Computed values

* bare (111) face of copper, (cyclopentadienyl)tris(dimethylamido)hafnium adsorbed on a full inhibitor layer of iodoethane (bound by EtI → C2H5* + I*; 2.7 per nm²), less one molecule per cell,, 1.48 nm² cell, gas at 10 Pa: transition-state theory on rev-vdW-DF2//r2SCAN+rVV10 (remark: not checked against measurements; with estimated vibrations) log10 of the equilibrium fractional coverage by the intact molecule, ignoring reactions (250 °C) -6.9